compound; symmetry; system; theory; result
hexagonal Zn3Pt2Sr; P6/mmm; shear strain of +3.38% between the [11-20] and [1-100] directions; r²SCAN; lowest optical phonon frequency at Γ (imaginary shown as negative) 78.66 cm^-1
hexagonal InFe; P6/mmm; -; HISS; net magnetization 1.34 μ_B/atom